Simulation summary

crystal & space group & case & theory & remark & result \\
\hline
lead sesquioxide (Pb$_{2}$O$_{3}$) & P2$_{1}$/c, No. 14 & (100) face & r²SCAN & - & surface energy 0.4 J/m2 \\
Fe$_{2}$CuGe$_{2}$ & Pmma, No. 51 & - & r²SCAN & - & largest atomic moment 2.37 μB; magnetisation 0.00 T; size of the spin polarisation at Fermi level 0.00 %; lead of parallel spins over the best other order -34 meV per magnetic atom \\
Tb$_{3}$As$_{2}$S & Immm, No. 71 & - & r2SCAN+rVV10 & - & volume 23 Å³/atom \\
monoclinic Gd$_{2}$MoO$_{6}$ & - & - & Boltzmann equation in r2SCAN & without scattering by spins & ratio of the best direction's lattice thermal conductivity to the worst's at 300 K by the Boltzmann equation in r2SCAN 1.39; lattice thermal conductivity in its worst direction at 300 K by the Boltzmann equation in r2SCAN 2.30 W/(m K); mean lattice thermal conductivity in r2SCAN at 300 K 2.64 W/(m K) \\
RbAl(SeO$_{4}$)$_{2}$ & P$\bar{3}$m1, No. 164 & - & r2SCAN+rVV10 & - & volume 15 Å³/atom \\
MnP-type ruthenium monophosphide & - & - & r2SCAN, from the Fermi surface & - & mean plasma frequency 2.01 eV \\
Ba$_{2}$LaTaO$_{6}$ & C2/m, No. 12 & - & MPB, on r2SCAN with the gap of HSE06 & - & shortest wavelength at which a waveguide's dispersion is anomalous 594 nm \\
CrNi6Ga & P4/mmm & - & r²SCAN & - & shear modulus 91 GPa; Young's modulus 237 GPa \\
strontium orthoborate (Sr$_{3}$(BO$_{3}$)$_{2}$) & R$\bar{3}$c, No. 167 & - & HSE06 & - & calculated band gap 6.2 eV \\
Tl3ScSe3 & P21/m & - & r2SCAN+rVV10 & - & shear modulus 13 GPa; Young's modulus 33 GPa \\
LaNbGe3 & P63/mmc & - & r2SCAN+rVV10 & - & ratio of the second-greatest to the greatest of the three principal plasma energies 0.90; share of sunlight that a flat surface absorbs 49 %; transmittance of daylight through a film 10 nm thick 20 %; plasmonic quality −ε1/ε2 at 633 nm 0.00; reflectance at 633 nm 51 %; contrast of the reflectance between polarisations at 633 nm 3 points \\
Ti4Co25 & I-43m & - & r²SCAN & - & net magnetic moment 1.4 μB/atom \\
chalcopyrite-type LiPN$_{2}$ & - & - & PBEsol, with HSE06's band energies & - & acoustic phonons' share of the electrons' resistance, to the nearest 5% 20 %; momentum relaxation time of electrons 77 fs; electron mobility from full matrix elements, along the best axis 320 cm²/(V s); size of the Seebeck coefficient with 10¹⁸ electrons per cm³, by that model 340 μV/K; electrons' density-of-states mass on HSE06's bands 0.44 mₑ; acoustic phonons' share of the holes' resistance, to the nearest 5% 15 % \\
ZrSn$_{2}$O$_{6}$ & P4$_{2}$/mnm, No. 136 & - & r²SCAN & - & lattice thermal conductivity along a at 300 K by the Boltzmann equation in r2SCAN 22.71 W/(m K); lattice thermal conductivity along b at 300 K by the Boltzmann equation in r2SCAN 22.71 W/(m K); lattice thermal conductivity along c at 300 K by the Boltzmann equation in r2SCAN 29.79 W/(m K); free path beyond which half of the heat is carried at 300 K by the Boltzmann equation in r2SCAN 78.2 nm; mean lattice thermal conductivity with one isotope of each element at 300 K by the Boltzmann equation in r2SCAN 25.97 W/(m K); share of the heat-carrying phonons' scattering that is by four-phonon collisions at 300 K by the Boltzmann equation in r2SCAN 3.9 % \\
CaGaTi(PO$_{4}$)$_{3}$ & R3c, No. 161 & - & r2SCAN+U & - & lattice thermal conductivity along a at 300 K by the Boltzmann equation in r2SCAN+U 1.70 W/(m K); lattice thermal conductivity along b at 300 K by the Boltzmann equation in r2SCAN+U 1.70 W/(m K); lattice thermal conductivity along c at 300 K by the Boltzmann equation in r2SCAN+U 1.57 W/(m K); lattice thermal conductivity in its best direction at 300 K by the Boltzmann equation in r2SCAN+U 1.70 W/(m K); free path beyond which half of the heat is carried at 300 K by the Boltzmann equation in r2SCAN+U 2.7 nm; mean lattice thermal conductivity with one isotope of each element at 300 K by the Boltzmann equation in r2SCAN+U 1.66 W/(m K) \\
Pb$_{7}$GeO$_{16}$ & Immm, No. 71 & - & HSEsol & - & calculated band gap 0.5 eV \\